Formula  Symmetry  Method  Result
orthorhombic Sr₃PdAs₂  Pnma  HSE06  calculated least direct gap 0.59 eV; calculated band gap with spin-orbit coupling 0.57 eV
monoclinic C₈H₈BrNOTe  C2/c  r²SCAN+rVV10  field gradient Vzz (O) 15.2 ×10²¹ V/m²; field gradient's asymmetry (O) 0.79; quadrupole coupling size (O) 9.38 MHz; highest NQR line (O) 2.57 MHz; field gradient Vzz (N) -12.0 ×10²¹ V/m²; field gradient's asymmetry (N) 0.09
tetragonal La₂Ni₃AuAs₄  P4̄m2  r2SCAN  states at the Fermi level per eV per atom of its element (La 5d) 0.24; states at the Fermi level per eV per atom of its element (La 4f) 0.10; states at the Fermi level per eV per atom of its element (Ni 3d) 0.58; states at the Fermi level per eV per atom of its element (Au 5d) 0.11; states at the Fermi level per eV per atom of its element (As 4s) 0.029; states at the Fermi level per eV per atom of its element (As 4p) 0.28
C2H8CoMoN2O4  P21/c  r²SCAN+rVV10  electrons per atom (filled shells, Mo 4d) 3.5; band centre from the valence band top (filled shells, Mo 4d) -5.64 eV; electrons per atom (filled shells, C 2p) 2.9; band centre from the valence band top (filled shells, C 2p) -6.58 eV; electrons per atom (filled shells, O 2p) 4.8; band centre from the valence band top (filled shells, O 2p) -4.15 eV
monoclinic HfNbNiP  P2₁/m  r2SCAN  energy of formation -0.92 eV/atom
trigonal LiBaScBr₆  P3̄1c  r²SCAN+rVV10  electron density of states mass 18 m_e; effective density of conduction states at 300 K 2e+21 per cm³; distance to the next conduction band 0.00 eV; hole mass 5.1 m_e; hole density of states mass 13 m_e; effective density of valence states at 300 K 1.2e+21 per cm³
Nb4ZnC2As  P-6m2  r2SCAN  interband ε2 (0.5 eV) 45; interband ε2 (0.75 eV) 48; interband ε2 (1 eV) 43; interband ε2 (1.25 eV) 30; interband ε2 (1.5 eV) 29; interband ε2 (2 eV) 20
Mo2MnGaN  P4/mmm  r2SCAN  unscreened plasma energy of free electrons 4.63 eV; least unscreened plasma energy over polarisations 3.90 eV; lowest plasmon 14.36 eV; plasmonic quality −ε1/ε2 at 633 nm 0.06; sunlight absorbed by an opaque piece 40 %; daylight through a 10 nm film 22 %